DFT results

MgGeN2 [R-3m]
functional: DFT (PBEsol)
bulk modulus B: 200 GPa

rhombohedral BaCrF₆ [R3̄m, rhombohedral]
functional: r2SCAN meta-GGA
spin polarization ratio near the Fermi energy: 100 %
largest single-site spin moment (m_max): 1.783 μB

cubic Ti₂MoPt [Fm3̄m, cubic], in the Hf₂MoPt lattice
functional: HSE06 hybrid DFT
computed bandgap: 0.00 eV

W2RuNi [Pmm2], +1% uniaxial strain along [001]
functional: DFT (PBEsol)
mean atomic volume: 13.9 Å³/atom

tetragonal TaTi₄C₅ [I4/m, tetragonal]
functional: PET-OMAD-S (machine-learned potential)
formation energy per atom: -0.94 eV/atom

WC-type tungsten mononitride, shear strain of +1.5% between the [0001] and [11̄00] directions
functional: HSE06 hybrid DFT
N(E) within ~0.2 eV of E_F: 0.426 states/eV per atom
mean magnitude of the group velocity on the Fermi surface: 8.421 10⁵ m/s
E_strain: 0.814 meV/atom
shear stress τ: 1.940 GPa

tetragonal CoNi₃Ga₄Ge₄ [I4̄2m, tetragonal], -3.6% [110] uniaxial strain, lateral dimensions fixed
functional: r2SCAN meta-GGA
remark: without LO-TO splitting
maximum zone-center phonon frequency (no LO-TO splitting): 284 cm-1

tetragonal gallium phosphide (GaP) [I4mm, tetragonal]
functional: r2SCAN meta-GGA
(ρλ)_ab: 8.911 10⁻¹⁶ Ω m²
ρ_0λ along c: 25.66 10⁻¹⁶ Ω m²

Pd2Cu [I4/mmm], on the lattice of Au2Cu
functional: PBEsol+DMFT
computed bandgap: 0.00 eV

SnO2 [Cc]
functional: DFT (PBEsol)
formation energy per atom: -1.31 eV/atom
observed: SnO2 (tetragonal, P42/mnm): formation enthalpy -580.7 kJ/mol (298 K)

rock-salt magnesium oxide, +2% [001] uniaxial strain, lateral dimensions fixed
functional: HSE06 hybrid DFT
computed direct band gap: 6.342 eV
observed: unstrained MgO (Fm-3m): band gap 7.6 eV

tetragonal Mn₃Pd₂ [P4/mmm, tetragonal]
functional: r2SCAN meta-GGA
remark: not the ground state; doubtful: it relaxed to a cell whose proportions differ from the given one's by over 8%
bulk modulus B: 124 GPa